Simulation summary

MnRhIrPt in Pmmm / r2SCAN+SOC / μ_orb of Mn (spins ∥ b): 0.039 Bohr magnetons / orbital contribution to the Mn magnetic moment with spins oriented along the a axis: 0.038 Bohr magnetons
Ba2MgF6 in I4/mmm, No. 139, free carriers (electrons) / HSE06+SOC / maximum power factor divided by relaxation time at 300 K with a Seebeck coefficient magnitude of at least 100 μV/K: 3.6 ×10¹⁰ W/(m K² s) / maximum power factor divided by relaxation time at 600 K with a Seebeck coefficient magnitude of at least 100 μV/K: 13 ×10¹⁰ W/(m K² s)
amorphous Ti0.9Sc0.1O1.95 on 4H-SiC / r2SCAN with hybrid band edges (remark: a learned potential made the glass; this method failed a lab check: barrier for electrons) / conduction band offset (barrier for electrons): -0.332 eV
Mg2Hf2Pt3 in R-3m, No. 166 / r2SCAN meta-GGA / unsigned quadrupole coupling constant (QCC) of Hf: 2156 MHz
Co2Pt in I4/mmm, No. 139 / r2SCAN meta-GGA / rigidity modulus: 106 GPa / Young's modulus (Y): 276 GPa / universal anisotropy factor AU: 0.93
BaIrIn3 in Pnma, No. 62, iridium-193 Mössbauer spectra / r2SCAN meta-GGA / ΔEQ(Ir): -0.34 mm/s / Vzz at the Ir nucleus: -2.02 ×10²¹ V/m² / ηQ(Ir): 0.73
ordered GeTe0.8Se0.2 in C2/m, No. 12, free carriers (electrons) / HSE06+SOC / Seebeck coefficient S at T = 900 K and doping concentration 1e+18 cm⁻³: 65 μV K⁻¹ / Seebeck coefficient S at T = 900 K and doping concentration 1e+19 cm⁻³: -148 μV K⁻¹
Y4Cu2AuSb8 in I-42m, No. 121 / r2SCAN meta-GGA / Pugh's ductility index (B/G): 3.09